optB88-vdW//r2SCAN+rVV10 gives bis(ethylcyclopentadienyl)ruthenium adsorbed on a full inhibitor layer of imidazole (bound by imidazole → C3H3N2* + ½ H2; 3.9 per nm²), less one molecule per cell, on bare (100) face of TiN (1.78 nm² of surface per supercell) (remark: not checked against measurements; the inhibitors move aside, over an unknown barrier) a molecular adsorption energy, E(surface + molecule) − E(surface) − E(molecule) of -1.60 eV. transition-state theory on r2SCAN+rVV10 gives the reaction C2H5S2* → C2H5S* + S* at a full inhibitor layer of 1,2-ethanedithiol (bound by ethanedithiol → C2H5S2* + ½ H2; 3.4 per nm²) on clean (110) surface of tungsten (1.48 nm² of surface per supercell) (remark: this method missed its lab check on layers' densities and losses; faster ways of decomposing weren't searched; the product can fall back, so it assumes a further step that takes 1 s; the products may lie far above their lowest places; with estimated vibrations) a base-10 logarithm of the per-site net rate in s⁻¹ at 150 °C, assuming no competing reactions of 10.1, a base-10 logarithm of the per-site net rate in s⁻¹ at 250 °C, assuming no competing reactions of 8.2, a base-10 logarithm of the per-site net rate in s⁻¹ at 350 °C, assuming no competing reactions of 6.8 and a base-10 logarithm of the per-site net rate in s⁻¹ at 450 °C, assuming no competing reactions of 5.8.